Calculated properties

splitting of chemisorbed AlH₂(CH₃O) into adsorbed AlH(CH₃O) and a hydrogen adatom on Al-terminated Al₃Ta(110) was studied in harmonic transition-state theory on r2SCAN+rVV10//rev-vdW-DF2 (remark: the same calculation in rev-vdW-DF2 missed its lab check on barriers), where its log10(k1/s⁻¹), forward step, T = 200 °C equals 6.0, its log10(k1/s⁻¹), forward step, T = 300 °C equals 7.4, its log10(k1/s⁻¹), forward step, T = 400 °C equals 8.4 and its log10 of the reactive sticking probability at 300 °C equals 0.0.